Simulation summary

We ran r2SCAN + T-matrix and Boltzmann transport on C-site Zn in 4H-SiC (hexagonal C position in the 4H lattice, charge q = +1, 3 unpaired e⁻, free-carrier scattering omitted, defects at 1E20/cm3) (remark: this method missed its lab check on dopants that give free carriers; the defect's scattering is probably a little low; leaves out scattering by the defect's spin or reorientation) and found that its mean phonon scattering rate at 2 THz due solely to defect-induced IFC changes is 0.23 ns⁻¹, its mean phonon scattering rate at 3 THz due solely to defect-induced IFC changes is 1.3 ns⁻¹, its mean phonon scattering rate at 4 THz due solely to defect-induced IFC changes is 5.0 ns⁻¹, its mean phonon scattering rate at 6 THz due solely to defect-induced IFC changes is 150 ns⁻¹, its mean phonon scattering rate at 8 THz due solely to defect-induced IFC changes is 130 ns⁻¹ and its mean phonon scattering rate at 12 THz due solely to defect-induced IFC changes is 100 ns⁻¹.